[a mean-field microkinetic model on r²SCAN+rVV10//rev-vdW-DF2 (worse than guessing on published processes)] two-step (AB) thermal ALD of Mo on single-crystal Mo(110), A = Mo(C6H6)2, B = H2O2, doses: 10 Pa for 2 s then 100 Pa for 10 s, with 5 s purges (remark: this model missed its lab check; the model has no sink for the precursor's carbon, so any that stays limits growth; saturation is unsure, as dense layers rebuild the surface; unlimited, CVD-like growth from an endless supply of gas, with solid MoC favoured; may be a numerical spike): net Mo loading per cycle at T = 400 °C = 38 atoms/nm²
[a mean-field microkinetic model on optB88-vdW//rev-vdW-DF2 (worse than guessing on published processes)] thermal ALD of Mo3Si on Si-terminated Mo3Si(110) from MoCl5, then SiHCl3, then H2, doses: 10 Pa for 2 s then 100 Pa for 10 s then 100 Pa for 10 s, with 5 s purges (remark: this model missed its lab check; some by-products' volatility is assumed; no growth of Mo3Si; that may be false, as this functional puts deposition too far uphill; the amount may depend on the film's assumed reach): net Mo loading per cycle at T = 200 °C = 0.00 atoms/nm², net Si loading per cycle at T = 200 °C = 0.00 atoms/nm², net Mo loading per cycle at T = 300 °C = -0.14 atoms/nm², net Si loading per cycle at T = 300 °C = -0.022 atoms/nm²
[a mean-field microkinetic model on r²SCAN+rVV10//rev-vdW-DF2 (worse than guessing on published processes)] MoSi2 thermal ALD with alternating MoO2Br2 and SiH3N(CH3)2 pulses, MoO2Br2 first, on Si-terminated tetragonal MoSi2(112), doses: 10 Pa for 2 s then 100 Pa for 10 s, with 5 s purges (remark: this model missed its lab check; some by-products' volatility is assumed; saturation is unsure, as dense layers rebuild the surface; no growth of MoSi2, with solid SiO2 favoured; that may be false, as this functional puts deposition too far uphill): net Mo loading per cycle at T = 100 °C = 0.00 atoms/nm², net Si loading per cycle at T = 100 °C = 0.00 atoms/nm², net Mo loading per cycle at T = 200 °C = 0.00 atoms/nm², net Si loading per cycle at T = 200 °C = 0.00 atoms/nm², net Mo loading per cycle at T = 400 °C = 0.00 atoms/nm², net Si loading per cycle at T = 400 °C = 0.00 atoms/nm²